Computed values

According to DFT-r2SCAN, the cesium sodium titanium oxide CsNaTiO₃ [No. 63] has an elastic stiffness C11 of 142 GPa, an elastic stiffness C12 of 28.8 GPa, an elastic stiffness C13 of 21.9 GPa, an elastic stiffness C22 of 68.1 GPa, an elastic stiffness C23 of 37.9 GPa and an elastic stiffness C33 of 222 GPa.
At the DFT-r2SCAN level, inverse Heusler Mn2CoSi [F-43m] shows an atomic volume of 11 Å³ per atom.
At the DFT-HSE06 level, the sodium silver gallium chloride NaAgGa₂Cl₈ [No. 147] shows a theoretical E_gap of 4.5 eV.
According to DFT-r2SCAN, intermetallic PdPt₃Ga₂ [No. 26] has a plasma frequency of 4.15 eV, an RMS Fermi velocity of 4.76 ×10⁵ m/s, a product of electrical resistivity ρ and carrier mean free path λ of 15.0 ×10⁻¹⁶ Ω m², a smallest principal plasma frequency of 3.33 eV, a largest principal value of ωp of 4.62 eV and a resistivity scaling figure of merit ρλ for the best axis of 12.8 ×10⁻¹⁶ Ω m².
At the DFT-r2SCAN level, Y2Co2Cu [Immm] shows an elastic stiffness C44 of 24.4 GPa, an elastic stiffness C55 of 25.3 GPa and an elastic stiffness C66 of 45.5 GPa.
At the r2SCAN+rVV10 level, CuMnIn2Se4 [I-42m] shows a principal component of the electric field gradient at the copper site of 0.16 ×10²¹ V/m², an EFG asymmetry parameter η at the Cu site of 0.00, a magnitude of CQ(Cu) of 0.835 MHz, a highest pure quadrupole resonance frequency of copper of 0.417 MHz, a principal component of the electric field gradient at the manganese site of 2.39 ×10²¹ V/m² and an EFG asymmetry parameter η at the Mn site of 0.00.
At the DFT-r2SCAN level, intermetallic CaLaY₁₄ [No. 38] shows a magnitude of CQ(La) of 2.38 MHz and a highest pure quadrupole resonance frequency of lanthanum of 0.502 MHz.
At the DFT-r2SCAN level, Dy₃Si₃O₁₀F [No. 14] shows a formation energy per atom of -3.6 eV per atom.